DFT results

r²SCAN+rVV10 run on Ta(110)/rutile-type MgF2(100) stack finished: spacing = 2.05 Å
r²SCAN+rVV10 with HSE06 band edges run on BaTiO3(110) [P4mm]/LaCrO3(100) [Pnma] heterojunction finished: valence offset (film less substrate) = -0.78 eV, conduction offset (film less substrate) = -1.90 eV
hybrid DFT (HSE06) run on interstitial K at the interface between SiO2 and Si(001), modelled as graded, 1.69×10¹⁴ atoms/cm² (remark: energies inside the insulator are largely the cost of charging the slab; a lone dopant may differ; an idealized interface; this method failed its lab check) finished: energy relative to the main interface site (as an interstitial, in the interior of Si) = 5.51 eV, energy relative to the main interface site (as an interstitial, in the interface) = 0.00 eV
r²SCAN with HSE06 band edges run on crystalline Tc gate electrode on a-ZrO2, interfacial oxygen 4.5 nm⁻² (remark: a learned potential made the glass; doubtful) finished: hole barrier = 3.522 eV
r²SCAN+rVV10 run on 1L-PtSeTe/1L-MoSe2 finished: binding energy = 15.90 meV/Å², spacing = 3.659 Å, interface dipole = -0.065 eV
r²SCAN with HSE06 band edges run on W3Ga on amorphous SiO2 (remark: a learned potential made the glass; doubtful) finished: hole barrier = 4.906 eV
r²SCAN+rVV10 run on Zr2N2S(0001) [P63/mmc]/GaN(110) [F-43m] junction finished: work of separation = 1.92 J/m², shortest distance across = 1.95 Å, interface dipole = -0.15 eV
r²SCAN+rVV10 run on LaSn3(110) [Pm-3m]/HoTl(110) [Pm-3m] junction finished: work of separation = 1.68 J/m², shortest distance across = 3.03 Å, contact potential = 0.46 eV
r²SCAN+rVV10 run on ZrRh3(100) [Pm-3m]/CoSi(100) [P213] junction finished: work of separation = 4.25 J/m², shortest distance across = 2.23 Å, contact potential = 0.18 eV
DFT (r2SCAN) run on InP channel with an a-P0.7Sn0.3O2.35 dielectric (remark: a learned potential made the glass; this method failed its lab check) finished: insulator density = 2.742 g/cm³, insulator's optical permittivity = 2.208
r²SCAN with HSE06 band edges run on VPd3/Ge(110) (remark: this method failed its lab check) finished: electron barrier = 0.62 eV, hole barrier = 0.03 eV
r²SCAN+rVV10 run on Ta(110) on WSi2(101) (molybdenum disilicide structure) (remark: this method failed its lab check) finished: work of separation = 4.32 J/m², work of adhesion (at most twice the metal's surface energy) = 4.32 J/m², contact angle = 59 degrees
r²SCAN+rVV10 with HSE06 band edges run on YMg(100) [Pm-3m] contact to BaTe3(001) [P-421m] (remark: this method failed a lab check: a barrier's change between two metals on one substrate) finished: electron barrier = 0.31 eV, hole barrier = 1.07 eV
r²SCAN+rVV10 run on Pd20Te7(01-12) [R-3]/La2TiO5(100) [Pnma] junction finished: shortest distance across = 2.15 Å, interface dipole = 1.01 eV
r²SCAN+rVV10 with HSE06 band edges run on Ir(111)/B-type pentoxide-type Nb2O5(100) stack finished: electron barrier = 0.76 eV
r²SCAN+rVV10 with HSE06 band edges run on Pt3Sn(111)/B-type pentoxide-type Nb2O5(110) stack finished: electron barrier = 1.53 eV